Calculated properties

1. Ti6ZrMoC4 in R3m, no. 160: SOGGA energy of formation -0.62 eV/atom